With transition-state theory on r2SCAN+rVV10, we obtain for the reaction O-H* + Ru(tmm)(CO)3 → O-Ru(CO)3(tmm·H)* (Ru(tmm)(CO)3 = tricarbonyl(trimethylenemethane)ruthenium) at a full inhibitor layer of butanethiol (bound by BuSH + OH* → C4H9S* + H2O; 3.1 per nm²) on amorphous Ta2O5 with 4.7 OH per nm² (1.27 nm² cell, gas at 10 Pa) (remark: not checked against measurements; one patch of a glass that a learned potential made; the slab has a lower form; with estimated vibrations) an Arrhenius activation energy at 250 °C, relative to the adsorbed state of 1.56 eV, a log₁₀ of the Arrhenius prefactor for the surface reaction starting from the adsorbed state, in s⁻¹, at 250 °C of 12.6, a log10 of the first-order rate constant for reaction of the adsorbed species, in s⁻¹, at 250 °C of -2.4, a log10 of the back-reaction rate constant in s⁻¹ at 250 °C of -0.7 and a log10 of the gross forward rate per site in s⁻¹ at 250 °C, not corrected for the reverse reaction of -10.2. Calculations on the perovskite phase of SrGeO3 (stress-free, space group I4/mcm, pseudocubic axes a ≤ b ≤ c) with DFT (LDA) (remark: this method missed its lab check; its symmetry isn't settled) yield an a of 3.759 Å, a cell length b of 3.759 Å, a lattice constant c of 3.785 Å and a unit-cell volume per formula unit (V/Z) of 53.50 Å3. Calculations on the reaction ZnEt2 → ZnEt* + Et* (ZnEt2 = diethylzinc) on bare TiN(100) slab (1.16 nm² cell, gas at 10 Pa) with transition-state theory on optB88-vdW//r2SCAN+rVV10 (remark: r2SCAN+rVV10 missed its lab check on sticking probabilities; the product can fall back, so it assumes a further step that takes 1 s; with estimated vibrations) yield a log10 of the net rate per site in s⁻¹ at 150 °C, ignoring competing reactions of -8.1, a log10 of the net rate per site in s⁻¹ at 250 °C, ignoring competing reactions of -9.1, a log10 of the net rate per site in s⁻¹ at 350 °C, ignoring competing reactions of -9.8 and a log10 of the net rate per site in s⁻¹ at 450 °C, ignoring competing reactions of -10.3. With DFT (r2SCAN), we obtain for As substituting for Si at the coincidence interface of tetragonal MoSi2(110) with Si-terminated 3C-SiC(111) (one solute atom per 0.71 nm², matched at 4:9 surface cells, rotated by 0.1°, SiC strained by -2% and -2.3%) (remark: not checked against measurements; an idealized interface, with no sites tried inside the SiC; includes a transfer of charge that parted faces wouldn't have) an impurity segregation energy to the cleaved SiC face from substitutional solution in bulk MoSi2 (negative favours segregation) of -2.23 eV. With r2SCAN+rVV10 with HSE06 band edges, we obtain for the point defect Sn_Mo in 2H-MoSe2 (in the growth that favours it most, with chemical potentials relative to the elements of -0.58 eV for Sn and -1.52 eV for Mo) (remark: not checked against measurements) a ΔEf(q = +1) with the Fermi energy at the VBM of 3.22 eV, a ΔEf(q = 0) with the Fermi energy at the VBM of 3.34 eV, a ΔEf(q = -1) with the Fermi energy at the VBM of 3.89 eV, a ΔEf(q = -2) with the Fermi energy at the VBM of 4.84 eV and a midgap formation energy of 3.19 eV. Calculations on the double Shockley stacking fault (6,2) on (0001) in SiC [P63mc] (4H polytype, Zhdanov numbers counted towards the Si face, under 2% compressive biaxial strain in the plane, repeated every 51 Å) with HSE06 on r2SCAN geometries (remark: not checked against measurements) yield a calculated band gap reduction of 0.638 eV, a valence band maximum relative to that of the perfect crystal of 0.030 eV, a ΔEc relative to the perfect crystal (positive = higher in energy) of -0.608 eV and a calculated Eg without the fault of 2.986 eV. Calculations on Mo(110) with adsorbed Mo(CH2CHCHCH2)2(CH2CHCHCH) with rev-vdW-DF2 yield a Bader charge on the adsorbate (net) of -3.25 e, an adsorption-induced work function change at a coverage of one adsorbate per 1.75 nm² of -0.92 eV and a highest-frequency harmonic mode of the adsorbate of 3054 cm⁻¹. Calculations on tetragonal (P42/nmc) HfO2 with Al on 6.25% of the cation sites and P on 6.25% of the cation sites (stress-free, one quasi-random Hf28Al2P2O64 cell) with DFT (r2SCAN) (remark: not checked against measurements; the tetragonal cell is distorted, and is tetragonal only on average) yield an average ion-clamped dielectric constant ε∞ of 4.50. Calculations on diffusion of silicon-site indium via silicon vacancies in Si (path: the lowest for long-range travel, charge 0) with DFT (r2SCAN) yield a migration energy of 2.30 eV. Calculations on the reaction O-H* + Ru(cymene)(chd) → O-Ru(chd)(cymene·H)* (Ru(cymene)(chd) = (1,3-cyclohexadiene)(p-cymene)ruthenium) on methylated amorphous SiO2 (a model of SiOCH), with 2.8 Si-CH3 and 1.4 OH per nm² (1.45 nm² cell) with r2SCAN+rVV10 (remark: one patch of a glass that a learned potential made; the slab may have a lower form) yield a product-state length of the newly formed H–C bond of 1.09 Å and a product-state length of the newly formed Ru–O bond of 2.09 Å. With r2SCAN+rVV10, we obtain for the ligand transfer F* + NbCl5 → Cl* + NbFCl4, which hands Cl to a top Hf atom (originally bonded to 5 F and 3 O) on F-terminated m-HfO2(-111) (18.3 F nm⁻²) (1.31 nm² cell) (remark: not checked against measurements; the starting site has a lower form; the surface is metastable, as it has a lower form) an adsorption energy of the reactant in the initial state, negative when bound of -0.84 eV, a reaction energy with products still adsorbed, relative to the separated reactants of -0.89 eV and a net reaction energy including product desorption, relative to the separated reactants, for the lowest-energy surface form found of 0.18 eV. Calculations on Ir [No. 225] (in shear on (111) along [-1-12], other stresses relaxed) with DFT (r2SCAN) yield a d(Ir–Ir) (most elongated Ir–Ir bond, shear strain γ = 0%) of 2.718 Å, a d(Ir–Ir) (most elongated Ir–Ir bond, shear strain γ = 1.4%) of 2.727 Å, a d(Ir–Ir) (most elongated Ir–Ir bond, shear strain γ = 3.5%) of 2.742 Å, a d(Ir–Ir) (most elongated Ir–Ir bond, shear strain γ = 7%) of 2.772 Å, a d(Ir–Ir) (most elongated Ir–Ir bond, shear strain γ = 10.5%) of 2.808 Å and a d(Ir–Ir) (most elongated Ir–Ir bond, shear strain γ = 14%) of 2.849 Å.